When gaseous La(OEt)3 (name: triethoxolanthanum) is calculated with ωB97X-D3(BJ), the La-O distance (center to ligand) is 2.188 Å, the smallest O-La-O angle is 113 degrees and the largest O-La-O angle is 115 degrees.